First-principles data

1. HgZn2Te2I2 (P-4m2, #115), carriers: both: HSE06 HSE06 hole complexity factor 0.9, assured HSE06 complexity factor for holes 0.9, HSE06 minimum direct VB1–VB2 splitting near the VBM 0.16 eV, average effective mass of the heavier carrier (HSE06) 0.57 m_e
2. Be2SnGeP4 (I-4): HSE06 HSE06 hole complexity factor 1.2, HSE06 hole effective mass along the lightest direction 0.39 m_e, largest principal hole effective mass (HSE06) 0.44 m_e, HSE06 minimum direct VB1–VB2 splitting near the VBM 0.06 eV, assured HSE06 complexity factor for holes 1.2, assured hole density-of-states effective mass (HSE06) 0.46 m_e
3. IrSCl (P63mc): HSE06 HSE06 hole complexity factor 3.0, HSE06 hole effective mass along the lightest direction 1.37 m_e, largest principal hole effective mass (HSE06) 1.47 m_e, HSE06 minimum direct VB1–VB2 splitting near the VBM 0.17 eV, assured HSE06 complexity factor for holes 3.0, assured hole density-of-states effective mass (HSE06) 2.96 m_e
4. Sr3PbS4 (I4/mmm, #139), carriers: both: HSE06 HSE06 hole complexity factor 5.8, assured HSE06 complexity factor for holes 5.8, HSE06 minimum direct VB1–VB2 splitting near the VBM 1.32 eV
5. InS (Immm, #71): HSE06 HSE06 hole complexity factor 4.6, HSE06 hole effective mass along the lightest direction 0.85 m_e, largest principal hole effective mass (HSE06) 4.07 m_e, HSE06 minimum direct VB1–VB2 splitting near the VBM 0.70 eV, assured HSE06 complexity factor for holes 4.4, assured hole density-of-states effective mass (HSE06) 3.38 m_e
6. HgBeTe2 (Pna2_1, #33), carriers: both: HSE06 HSE06 hole complexity factor 0.9, assured HSE06 complexity factor for holes 0.9, HSE06 minimum direct VB1–VB2 splitting near the VBM 0.07 eV, average effective mass of the heavier carrier (HSE06) 0.43 m_e
7. LiTlS (R-3m, #166): HSE06 HSE06 hole complexity factor 1.6, HSE06 hole effective mass along the lightest direction 0.21 m_e, largest principal hole effective mass (HSE06) 1.21 m_e, HSE06 minimum direct VB1–VB2 splitting near the VBM 1.38 eV, assured HSE06 complexity factor for holes 1.6, assured hole density-of-states effective mass (HSE06) 0.66 m_e